* a-InGaZnO (In:Ga:Zn = 10:1:1), O atom (bonded to 3 In and 1 Ga; 3.15 Å from the defect) at interstitial H (charge -1; as a hydroxyl; nearest metals In at 2.6 Å, In at 2.6 Å, In at 2.8 Å, In at 2.9 Å and Zn at 2.9 Å): LAK on r2SCAN geometries (remark: such values missed their lab check; a learned potential made the glass; metals trap two of the electrons, and in HSE06 such forms are almost never as stable as charge +1; includes a lasting rearrangement of the glass) electric quadrupole coupling constant C_Q of the O-17 nucleus -2.94 MHz
* a-InGaZnO (In:Ga:Zn = 3:1:1), O atom (bonded to 2 In and 1 Zn; 3.60 Å from the defect) at an O vacancy holding one H (charge -1; as H on metal; the missing O was bonded to 2 In, 1 Ga and 1 Zn; nearest metals Zn at 2.0 Å, Ga at 2.1 Å, In at 2.3 Å, In at 2.5 Å and In at 3.2 Å): r2SCAN (remark: such values missed their lab check; a learned potential made the glass; it may ionize in a larger cell; metals trap two of the electrons, and in HSE06 such forms are almost never as stable as charge +1; the sign means little, as η is near 1) electric quadrupole coupling constant C_Q of the O-17 nucleus 2.52 MHz, ηQ 0.94